Computed values

dissociation of adsorbed RuO<sub>4</sub> into adsorbed RuO<sub>3</sub> and O on Ru(10-15); optB88-vdW//rev-vdW-DF2 (remark: the same calculation in rev-vdW-DF2 missed its lab check; it probably has a faster way to split); barrier height from the adsorbed reactant to the transition state: 0.10 eV; saddle-point energy with respect to the gaseous reactant: -6.45 eV
dissociation of adsorbed CHC(C)O into adsorbed CC(C)O and H on Mo(321); RPBE//rev-vdW-DF2; barrier height from the adsorbed reactant to the transition state: 1.02 eV